[LDA] Zn4Pb2Se4TeS (Cm): calculated smallest valence-to-conduction band gap at the same k-point = 1.356 eV
[WC] Be2Cd2STe3 (P-4m2): calculated smallest valence-to-conduction band gap at the same k-point = 0.848 eV